## tetragonal BrClO2Y2 (P4mm)
SevenNet-0 (machine-learned potential) results
remark: doubtful: the cell and its end members may not have kept one structure
energy of mixing ΔE_mix (reference states: YOCl and YOBr, both in space group P4/nmm): 6.219 meV atom⁻¹